Computed values

monoclinic Ga₂S₃ in #9, Gaᵢ defect, at the chemical potential limit most favorable to the defect
functional: r2SCAN with HSE06 band edges
remark: further charges may be stable
formation energy with Fermi level at valence band top (charge +3): -1.87 eV
formation energy with Fermi level at valence band top (charge +2): -0.38 eV
formation energy with Fermi level at valence band top (charge +1): 0.91 eV
formation energy with Fermi level at valence band top (charge 0): 3.15 eV
formation energy with Fermi level at valence band top (charge -1): 5.52 eV
formation energy with Fermi level at valence band top (charge -2): 8.71 eV

(001)-oriented AuPtMg₂Sr surface in #107, top layer a half layer of Au, then 2 Mg
functional: r2SCAN meta-GGA
work function: 3.86 eV